Crystal  System  Theory  Remark  Longest Al-C bond length within the adsorbate [Å]  C-H bond length within the adsorbate [Å]
Al(CH3)2/Cl-covered γ-TiAl(110) (Al-terminated, 8.8 Cl/nm²)  1.37 nm² cell  rev-vdW-DF2  the surface itself rearranges; the layer rearranges into a lower form than its reference; the search may have missed a lower arrangement of the layer; may include a further rebuilding of the surface; the layer is metastable  1.96  1.10